Simulation summary

Crystal	Space group	Theory	Remark	Average volume per atom [Å³/atom]
MoWTe4	Pmn21, No. 31	HSE06+D3(BJ)	doubtful: the cell's symmetry or starting geometry may have kept it from a lower structure	23.5